Simulation summary

| crystal | system | method | remark | Fermi level above the amorphous Al₂O₃ VBM at which charge states 0 and -1 have equal formation energy [eV] |
|---|---|---|---|---|
| Si on Al's site near the interface of amorphous Al2O3 on amorphous SiO2 | 1.7 Å into the amorphous Al2O3 from interface 2, at a site bonded to 4 O | TASK | one site in one model; a metastable level in HSE06; includes a wider rearrangement of the stack; not converged with the cell's size; an unsure charge correction; the same calculation in HSE06 missed its lab check | 2.70 |